Q: What does RPBE on r2SCAN geometries give for Ir substituting for C (Ir_{C}) in WC (space group P-6m2) (chemical-potential range limited by precipitation of the pure elements or by vacancies forming spontaneously, without other compounds as competing phases) (remark: not checked against measurements)?
A: The solution energy of Ir under W-rich conditions, relative to bulk Ir is 7.35 eV and the solution energy of Ir under C-rich conditions, relative to bulk Ir is 7.76 eV.

Task: estimate the RPBE on rescaled r2SCAN geometries result for I trapped at a vacancy of Si in Ni3Si (space group Pm-3m) (I next to 12 Ni, including the vacancy's formation, I taken from HI with release of H2, removed Si referred to the pure element) (remark: not checked against measurements).
Answer: energy of solution ΔE_sol (ZPE not included) 4.58 eV and impurity solution energy after r2SCAN zero-point correction 4.60 eV

Q: What does RPBE on r2SCAN geometries give for In on a lattice site (In_{Zr}) in Zr (space group P6_3/mmc) (remark: not checked against measurements)?
A: The solution energy of In relative to bulk In is -0.59 eV.

Q: What does r²SCAN give for one boron atom captured by a single vacancy in Nb (space group Im-3m) (relative to the vacancy-free host, B adjacent to 11 Nb, B2H6 as B source and H2 as by-product) (remark: not checked against measurements)?
A: The energy of solution ΔE_sol (ZPE not included) is 1.53 eV and the solution energy E_sol including zero-point energy is 1.12 eV.

Q: What does RPBE on r2SCAN geometries give for Sn substituting for N (Sn_{N}) in Ta4N5 (space group I4/m) (lowest of the nonequivalent sites, elemental-reference or zero-vacancy-energy bounds for the rich limits, equilibrium with other compounds disregarded) (remark: not checked against measurements)?
A: The solution energy of Sn under Ta-rich conditions, relative to bulk Sn is 4.96 eV and the solution energy of Sn under N-rich conditions, relative to bulk Sn is 6.38 eV.

Task: estimate the optB86b-vdW on r2SCAN geometries result for Sb on C's site in Ti2CN (space group I41/amd) (an ordered alloy) (remark: not checked against measurements).
Answer: defect formation energy of dissolved Sb, carbon chemical potential from diamond, Sb from its bulk 8.16 eV

Task: estimate the PBEsol on r2SCAN geometries result for a single Mo interstitial in densified amorphous SiO2 (for q = 0, averaged over cells with only the lowest-energy site of each counted) (remark: not checked against measurements; the glass is a bond-switching model).
Answer: solution energy referenced to bulk Mo 5.43 eV and solution energy relative to an isolated Mo atom -1.68 eV

Task: estimate the HSE06 on r2SCAN geometries result for Ru_i in amorphous La2Hf2O7 (charge state q = +2, electron chemical potential at midgap, average over the cells' most stable sites) (remark: not checked against measurements; a learned potential made the glass; the glass settled further in some cells).
Answer: solution energy relative to an isolated Ru atom -3.28 eV

Q: What does optB86b-vdW on r2SCAN geometries give for Ti on Al's site in AuAl2 (space group Fm-3m) (rich limits set by the pure elements or spontaneous vacancies, ignoring other compounds) (remark: not checked against measurements)?
A: The solution energy of Ti under Au-rich conditions, relative to bulk Ti is -0.09 eV and the solution energy of Ti under Al-rich conditions, relative to bulk Ti is 0.58 eV.

Q: What does PBEsol on r2SCAN geometries give for Au substituting for Mo (Au_{Mo}) in MoC (space group P-6m2) (remark: not checked against measurements)?
A: The dissolution energy of Au with elemental bulk Au and Mo as reference states is 4.81 eV.

Q: What does r²SCAN give for Ti on Zr's site in ZrB2 (space group P6/mmm) (remark: not checked against measurements; may not be converged with the cell's size)?
A: The dissolution energy of Ti with elemental bulk Ti and Zr as reference states is 0.29 eV.

Task: estimate the DD-PBE0 on r2SCAN geometries result for Mo_i in amorphous Hf2Si2O5N2 (charge state q = +5, electron chemical potential at midgap, average over the cells' most stable sites) (remark: not checked against measurements; a learned potential made the glass).
Answer: solution energy relative to an isolated Mo atom -0.81 eV

Q: What does r²SCAN give for boron trapped by the vanadium vacancy in V2AlC (space group P6_3/mmc) (3-fold C-coordinated B, relative to the defect-free host, chemical potentials of α-rhombohedral B and pure V) (remark: not checked against measurements)?
A: The energy of solution ΔE_sol (ZPE not included) is 3.75 eV.

Task: estimate the HSE06 on r2SCAN geometries result for Mo_i in amorphous GeSe (charge state q = +3, electron chemical potential at midgap, average over the cells' most stable sites) (remark: not checked against measurements; a learned potential made the glass).
Answer: solution energy relative to an isolated Mo atom -4.20 eV

Q: What does RPBE on r2SCAN geometries give for Os in an interstitial position (Os_{i}) in WN (space group Pm-3m) (remark: not checked against measurements; a lower, disordered structure isn't counted; a lower resting form isn't counted; it pushes an atom of W off its site)?
A: The solution energy of Os relative to bulk Os is 2.53 eV.

Task: estimate the r²SCAN result for interstitial Zr in Ta5N6 (space group P63/mcm) (remark: not checked against measurements; the ideal crystal is unstable in this method; it pushes an atom of Ta off its site).
Answer: solution energy of Zr relative to bulk Zr -0.12 eV

Task: estimate the PBEsol on r2SCAN geometries result for silver interstitial in amorphous SiBCN with 8% hydrogen (charge state q = -1, electron chemical potential at midgap, average over the cells' most stable sites) (remark: not checked against measurements; the glass is a bond-switching model; the guest binds to a flaw of the glass in some cells).
Answer: solution energy referenced to bulk Ag 0.95 eV and solution energy relative to an isolated Ag atom -2.13 eV

Task: estimate the PBEsol on r2SCAN geometries result for Pt substituting for C (Pt_{C}) in HfC (space group Fm-3m) (chemical-potential range limited by precipitation of the pure elements or by vacancies forming spontaneously, without other compounds as competing phases) (remark: not checked against measurements).
Answer: solution energy of Pt under Hf-rich conditions, relative to bulk Pt 2.86 eV and solution energy of Pt under C-rich conditions, relative to bulk Pt 4.08 eV

Q: What does optB86b-vdW on r2SCAN geometries give for Zr on Si's site in MoSi2 (space group I4/mmm) (remark: not checked against measurements; may not be converged with the cell's size)?
A: The dissolution energy of Zr with elemental bulk Zr and Si as reference states is 1.82 eV.

Q: What does r2SCAN+rVV10 give for one N2 molecule in glassy Nb2O5 (lowest-energy site in one cell, centered 2.73 Å from the nearest atom of the pristine glass, shortest contact N–O 2.66 Å) (remark: not checked against measurements; a learned potential made the glass)?
A: The binding energy of the dissolved species in the host (free gas as zero, negative if bound) is 0.05 eV and the zero-point correction to the dissolution energy is 0.05 eV.

Q: What does optB86b-vdW on r2SCAN geometries give for Pt on C's site in Mo2C (space group Pbcn) (rich limits set by the pure elements or spontaneous vacancies, ignoring other compounds) (remark: not checked against measurements)?
A: The solution energy of Pt under Mo-rich conditions, relative to bulk Pt is 4.62 eV and the solution energy of Pt under C-rich conditions, relative to bulk Pt is 5.18 eV.

Task: estimate the RPBE on r2SCAN geometries result for Sn in an interstitial position (Sn_{i}) in Ti2AlN (space group P6_3/mmc) (remark: not checked against measurements; it pushes an atom of Al off its site).
Answer: solution energy of Sn relative to bulk Sn 2.25 eV

Task: estimate the DD-PBE0 on r2SCAN geometries result for ordinary-density a-SiO2 from a bond-switching model, with one extra Ag atom (charge state q = -1, electron chemical potential at midgap, average over the cells' most stable sites) (remark: not checked against measurements; the glass is a bond-switching model).
Answer: solution energy relative to an isolated Ag atom 2.80 eV

Task: estimate the optB86b-vdW on r2SCAN geometries result for Fe in an interstitial position (Fe_{i}) in Ta (space group P4_2/mnm) (remark: not checked against measurements).
Answer: solution energy of Fe relative to bulk Fe 1.25 eV